According to r²SCAN, hexagonal La5Sb3 in P6_3/mcm, no. 193 has a lowest optical phonon at the zone centre (negative if imaginary) of 53.66 cm⁻¹.
At the r²SCAN level, orthorhombic AgAuO in Cmme, no. 67 shows a lowest optical phonon at the zone centre (negative if imaginary) of 26.72 cm⁻¹.
At the GGA-PBE level, AlN in Fm-3m (-1% biaxial strain in the (001) plane) shows a lowest optical phonon at the zone centre (negative if imaginary) of 400.6 cm⁻¹.
According to PET-OMat-S (machine-learned potential), monoclinic ordered Ge0.75Si0.25 in P2/m, no. 10 has a lowest optical phonon at the zone centre (negative if imaginary) of 51.88 cm⁻¹.
At the SevenNet-l3i5 (machine-learned potential) level, hexagonal Mg2InGaO5 in P6_3/mmc, no. 194 shows a lowest optical phonon at the zone centre (negative if imaginary) of 45.05 cm⁻¹.
At the GFN1-xTB (tight binding) level, hexagonal Ti in P6/mmm, no. 191 (under 8 GPa) shows a lowest optical phonon at the zone centre (negative if imaginary) of -77.01 cm⁻¹.
According to MACE-MPA-0 (machine-learned potential), trigonal MgCd2O3 in P-3m1, no. 164 (+2% biaxial strain in (0001), no Poisson relaxation) has a lowest optical phonon at the zone centre (negative if imaginary) of 81.49 cm⁻¹.
According to GGA-PBEsol, rhombohedral Li2MgC2O6 in R-3, no. 148 has a lowest optical phonon at the zone centre (negative if imaginary) of 119.1 cm⁻¹, a mean electronic relative permittivity of 2.698, a long-wavelength refractive index (mean over directions) of 1.643 and a birefringence (extraordinary less ordinary index) of -0.169.
According to GGA-PBEsol, cubic NaAu in Fd-3m, no. 227 (at the lattice parameters of NaIn) has a lowest optical phonon at the zone centre (negative if imaginary) of 10.84 cm⁻¹.
At the GGA-PBEsol level, NaAsSeTe in R3m (on the lattice of NaSbSeTe) shows a lowest optical phonon at the zone centre (negative if imaginary) of 40.04 cm⁻¹.
At the LDA level, trigonal MgBe2P2 in P-3m1, no. 164 (under uniaxial strain of -2.4% in the [11-20] direction) shows a lowest optical phonon at the zone centre (negative if imaginary) of 162.2 cm⁻¹, a mean electronic relative permittivity of 9.721 and a long-wavelength refractive index (mean over directions) of 3.118.
At the GGA-PBEsol level, tetragonal K2TaNbO6 in P4/mmm, no. 123 shows a lowest optical phonon at the zone centre (negative if imaginary) of -172.5 cm⁻¹, a mean electronic relative permittivity of 6.019 and a long-wavelength refractive index (mean over directions) of 2.453. As measured, KTa0.5Nb0.5O3 (alloy) has a refractive index of 2.275 (film, at 488 nm).
At the GGA-PBEsol level, Sr2InVS6 in Pmm2 shows a lowest optical phonon at the zone centre (negative if imaginary) of -85.80 cm⁻¹.
At the PET-OMAD-S (machine-learned potential) level, orthorhombic LiAuB2C2 in Imm2, no. 44 shows a lowest optical phonon at the zone centre (negative if imaginary) of -130.9 cm⁻¹.
According to rev-vdW-DF2, HfSSe in C2/m (+2.4% shear strain between [010] and [100]) has a lowest optical phonon at the zone centre (negative if imaginary) of 56.13 cm⁻¹.
According to PET-OMat-S (machine-learned potential), MnCoS2 in R-3m has a lowest optical phonon at the zone centre (negative if imaginary) of 31.86 cm⁻¹.